Computed values

| crystal | symmetry | method | DOS near E$_F$ (about ±0.2 eV) [states/eV per atom] |
|---|---|---|---|
| monoclinic Ni$_3$AlZn$_2$Ga | C2/m, monoclinic | PBEsol | 0.515 |
| tetragonal Pd$_6$PTe$_2$ | I4mm, tetragonal | r²SCAN | 0.545 |